{"compound": "amorphous InGaZnO4", "system": "Ga atom (bonded to 4 O; 3.90 Å from the defect) at interstitial H (charge -1; as H on metal; nearest metals In at 1.9 Å, In at 2.0 Å, Zn at 3.3 Å, Zn at 3.3 Å and Ga at 3.3 Å)", "method": "LAK on r2SCAN geometries", "remark": "such values missed their lab check; a learned potential made the glass; usually not the lowest form at this charge", "⁷¹Ga NMR quadrupolar coupling parameter C_Q [MHz]": 26.7}